Q: What does rigid-ion Morse (force field) give for ordered Ge0.75Si0.25O2 (P2/m) (uniaxially strained by +0.8% along [001])?
A: The strain energy is 0.646 meV atom⁻¹ and the uniaxial stress σ (positive in tension) is 2.780 GPa.